Calculated properties

| compound | space group | system | theory | remark | result |
|---|---|---|---|---|---|
| dissociation of cyclo[C(CH2CH3)(SiH3)CHCHCHCH]* into cyclo[C(CH2CH3)(SiH2)CHCHCHCH]* and H* on the Ru/Si-terminated (110) slab of CsCl-type RuSi | - | - | rev-vdW-DF2 | this method missed its lab check; it probably has a faster way to split | activation barrier relative to the adsorbed reactant 0.27 eV; apparent activation barrier, referenced to the gas-phase reactant -2.23 eV |
| MeCpH adsorbed on Si-terminated PtSi(011) (axes b < a < c) | - | MeCpH: 1-methylcyclopentadiene | RPBE//rev-vdW-DF2 | the same calculation in rev-vdW-DF2 missed its lab check | energy of adsorption (negative = exothermic) -1.01 eV; E_f (vs. CH4(g), H2(g)) 6.12 eV |
| the gas-phase dissociative ionization e⁻ + Cu(acac)(CNMe) → Cu(acac)⁺ + CNMe + 2 e⁻ | - | CNMe: methyl isocyanide, acac: acetylacetonato | r2SCAN-D4//ωB97X-D3(BJ) | not checked against measurements; the double hybrid and the other functionals disagree | thermodynamic energy threshold E_thr at 0 K 9.46 eV |
| α-quartz SiO2 | P3221 | N on O's site next to N on O's site, charge -1, spin 1/2, about C1 symmetry, nucleus: Si with 3 O at 1.63 Å and 1 N at 1.67 Å, 1.67 Å from the atom with the most spin | r2SCAN on HSE06 geometries | HSE06, which gave the structure, may spread the hole too far; the isotropic part lacks core polarization | ²⁹Si isotropic hyperfine coupling constant 27.7 MHz; b(²⁹Si) (A∥ = a + 2b) -1.61 MHz |
| cubic Y2O3 | Ia-3 | interstitial H | DD-RSH-CAM | - | nearest-neighbour distance d_NN of H (neighbour: O), charge +1 0.97 Å; nearest-neighbour distance d_NN of H (neighbour: Y), charge -1 2.30 Å |
| Ge-H oxidation of Ge(GeH3)3-H (Ge cluster model) by CH3COOOH(aq) | - | extra explicit H2O: 3, etchant: 1 mol/L, mechanism: one-step oxidation | B3LYP-D4/C-PCM | this method missed its lab check; B3LYP-D4 and ωB97M-V disagree, so the saddle may be misplaced; ωB97M-V's barriers for Ge and SiGe are far above those from measured etch rates | Gibbs free energy increase at 25 °C between the two points that define the ωB97M-V barrier 81.8 kJ mol⁻¹ |
| gas-phase ion-pair formation e⁻ + GaMe3(NHMe2) → GaMe2(NHMe2)⁺ + CH3⁻ + e⁻ | - | - | ωB97M-V//ωB97X-D3(BJ) | not checked against measurements | thermodynamic energy threshold E_thr at 0 K 8.04 eV |
| wurtzite Al0.75Sc0.25N with Ca on 4.17% of the cation sites and O on 4.17% of the anion sites | - | zero external stress, random alloy modelled by one Al34Sc12Ca2N46O2 SQS, no domain walls | LDA | the same calculation in r2SCAN+rVV10 missed its lab check | 33 component of the piezoelectric strain tensor d 21.3 pm/V; 31 component of the piezoelectric strain tensor d -7.9 pm/V; 15 component of the piezoelectric strain tensor d -3.2 pm/V; film piezoelectric modulus d33,f under substrate clamping, along c 11.62 pm/V |
| unsupported 6-cation-layer (100) slab cleaved from ferroelectric o-HfO2 (Pca21) | - | polar axis along c, 1×2 supercell, clean surfaces, 2 La substituting for Hf in the outermost cation layer, 1 O vacancy, both per 51 Å² supercell | r2SCAN+rVV10 | not checked against measurements; the doped film is only metastable | mean effective coordination number (ECoN) of La 5.05; average nearest-neighbor bond length of La 2.380 Å; average Bader charge on the lanthanum atoms 2.13 e; La–La NN distance 4.32 Å; distance from the O vacancy to the nearest La atom 2.03 Å; average change in bond vectors far from the dopants 0.05 Å |
| SiH2N(C(CH3)(NCH3))(CH3) on the Ni-terminated δ-Ni2Si(100) surface (b < a < c) | - | - | rev-vdW-DF2 | this method missed its lab check | formation energy relative to CH4(g), NH3(g), SiH4(g) and H2(g) 1.37 eV |
| pristine Ru(0001) | - | reaction CoCp(CO)2 → Co(C5H5)(CO)* + CO* (CoCp(CO)2 = dicarbonyl(cyclopentadienyl)cobalt) at a full inhibitor layer of bis(dimethylamino)dimethylsilane (bound by SiMe2(NMe2)2 → SiC6H17N2* + ½ H2; 1.9 per nm²), less one molecule per cell,, 1.57 nm² slab cell, gas phase at 10 Pa | transition-state theory on r2SCAN+rVV10 | not checked against measurements; from a constrained structure, not a true saddle; with estimated vibrations | Arrhenius E_a of the reaction from the adsorbed state at 250 °C 0.17 eV; base-10 logarithm of the Arrhenius A factor for reaction from the adsorbed precursor state in s⁻¹ at 250 °C 13.1; decadic logarithm of the rate coefficient in s⁻¹ for reaction out of the adsorbed state at 250 °C 11.4; log10 of the reverse rate constant in s⁻¹ at 250 °C 7.9; log10 of the site-normalised forward rate (s⁻¹) at 250 °C, reverse step neglected 4.2 |
| electron-induced dipolar dissociation of gaseous SiH(OH)3 into H⁻ and Si(OH)3⁺ | - | - | B2GP-PLYP-D3(BJ)//ωB97X-D3(BJ) | not checked against measurements | thermodynamic energy threshold E_thr at 0 K 10.21 eV |
| Σ49 (853)[-111] symmetric tilt grain boundary in fcc Al | - | - | r²SCAN | not checked against measurements | W_sep 1.54 J/m2 |
| gaseous PbO | - | name: lead monoxide | ωB97M-V//ωB97X-D3(BJ) | not checked against measurements | vertical EA 0.72 eV; electron affinity (adiabatic) 0.81 eV; first VDE of the corresponding monoanion 0.86 eV |
| the reaction SiH3F* → SiH3* + F* on Si-terminated TaSi2(10-12) | - | - | RPBE//rev-vdW-DF2 | - | activation barrier relative to the adsorbed reactant 0.53 eV; apparent activation barrier, referenced to the gas-phase reactant 0.20 eV |
| amorphous HfO2 with 6.7 OH per nm² | - | reaction SiMe2(nBu)(NMe2) → SiMe2(nBu)* + NMe2* (SiMe2(nBu)(NMe2) = butyl(dimethylamino)dimethylsilane), 1.19 nm² cell | r2SCAN+rVV10 | one patch of a glass that a learned potential made | d_TS(Si–O) of the bond formed in the reaction 1.76 Å; d_TS(N–Hf) of the bond formed in the reaction 2.24 Å; d_TS(Si–N) of the bond cleaved in the reaction 2.64 Å; minimum possible magnitude of the transition state's imaginary frequency 90 cm^-1 |
| a-InGaZnO4 (low density, 5.53 g/cc) | - | O atom (neighbours Ga at 1.84 Å (which has 4 O), Ga at 1.87 Å (4 O), In at 2.18 Å (6 O)), quenched sample no. 4, free of defects, convolved with a 1 eV broadening function, energies calibrated on the observed peak of ZnO | LAK with a full core hole on r2SCAN geometries | such values missed their lab check; a learned potential made the glass | O K-edge absorption threshold (taken at a cross-section of 0.25 Mb) 532.53 eV; O K-edge absorption centroid position in the 528–548 eV window 538.54 eV; location of the 1st of 3 maxima in the O K-edge absorption cross-section 534.2 eV; photon energy of O K-edge absorption peak 2 of 3 536.6 eV; energy of the 3rd of 3 peaks in the O K-edge XAS spectrum 545.6 eV |
| rutile TiO2 with 2 Al for Ti and 1 O vacancy in 16 formula units | - | lowest arrangement found, (100) film at 0% biaxial strain, space group Fmm2 | DD-PBE0 on r2SCAN+rVV10 geometries | not checked against measurements; functionals give different space groups | calculated E_gap 3.30 eV |
| Cd interstitial in hydrogenated amorphous silicon nitride (a-SiN:H, 20 at.% H) | - | q = +1 e, Fermi level in mid-gap, arithmetic mean over the global-minimum sites of the cells | r2SCAN+rVV10 on r2SCAN geometries | not checked against measurements; the glass is a bond-switching model; the guest binds to a flaw of the glass in some cells | solution energy with respect to elemental bulk Cd 1.90 eV; incorporation energy relative to an isolated Cd atom 0.57 eV |
| isolated neutral O–Kr diatomic system | - | classical trajectories on the repulsive branch of the lowest potential curve found, Kr impinging on stationary O, laboratory impact energy | scalar-relativistic r2SCAN | not checked against measurements | nuclear stopping power per unit atomic number density at 624 eV 435 eV Å²; nuclear stopping power per unit atomic number density at 1871 eV 791 eV Å²; nuclear stopping power per unit atomic number density at 6238 eV 1250 eV Å²; nuclear stopping power per unit atomic number density at 18713 eV 1660 eV Å² |
| conversion of adsorbed CH3N(CH2)CH2CH(CH3)O and adsorbed oxygen into adsorbed CH3N(CH)CH2CH(CH3)O and adsorbed OH on Ni(111) | - | - | rev-vdW-DF2 | this method missed its lab check | E_TS − E_IS, with the reactants adsorbed separately as the initial state 1.26 eV |
| C in place of one Mo atom 2.4 Å below the Si-terminated Mo3Si(110) surface | - | - | r2SCAN+rVV10 on rescaled rev-vdW-DF2 geometries | the same calculation in rev-vdW-DF2 missed its lab check on pure metals; a host atom moved far off its site | substitution energy E_subst with CH4 gas minus 2 H2 as the C source and solid Mo as the Mo sink 4.37 eV; energy of segregation from the corresponding site 4.1 Å deep to this site (negative if favorable) -0.16 eV |
| SiH2I_ad on the Si termination of tetragonal MoSi2(112) already bearing O adatoms at an areal density of 12.1 nm⁻² | - | surface cell area 1.24 nm² | r2SCAN+rVV10//rev-vdW-DF2 | the same calculation in rev-vdW-DF2 missed its lab check on clean surfaces; the surface itself rearranges; the layer has a lower arrangement that the search missed; may include a further rebuilding of the surface | formation energy (gas-phase references: SiH4, HI, H2) -1.19 eV; E_ads − E_ads(clean surface), positive if weaker 0.63 eV |
| amorphous In-Zn oxide (In:Zn = 1:2) | - | Zn atom (bonded to 4 O; 2.44 Å from the defect) at interstitial H (charge +1; as a hydroxyl; nearest metals Zn at 2.4 Å, Zn at 2.6 Å, Zn at 2.6 Å, In at 2.7 Å and In at 2.8 Å) | r²SCAN | such values missed their lab check; a learned potential made the glass | QCC C_Q for Zn-67 34.3 MHz; η_Q 0.33 |